Computed values

With PBEsol on rescaled r2SCAN geometries, we obtain for F trapped at a vacancy of Nb in niobium mononitride (P-6m2) (F coordinated by 2 Nb and 4 N) (remark: not checked against measurements) a binding energy of interstitial fluorine to the vacancy excluding ZPE (positive for attraction) of 2.99 eV and a trapping energy of interstitial fluorine at the vacancy (positive if trapping is favourable, including r2SCAN zero-point energy) of 3.02 eV. Calculations on F trapped at a vacancy in gold (Fm-3m) (nearest neighbors of F: 12 Au) with RPBE on rescaled r2SCAN geometries (remark: not checked against measurements) yield a binding energy of interstitial fluorine to the vacancy excluding ZPE (positive for attraction) of 1.18 eV.